Calculated properties

crystal & space group & case & method & height of the lowest empty d state above the conduction band bottom from one-shot GW on top of HSE06 [eV] \\
\hline
V$_{3}$CaO$_{5}$ & Cmcm, no. 63 & start: HSE06 & spin-polarised G₀W₀@HSE06 & 0.00 \\
Mn$_{2}$Na$_{3}$SbO$_{6}$ & C2/m, no. 12 & start: HSE06 & spin-polarised G₀W₀@HSE06 & 3.60 \\
V$_{3}$Si$_{2}$O$_{8}$ & Cmce, no. 64 & start: HSE06 & spin-polarised G₀W₀@HSE06 & 0.00 \\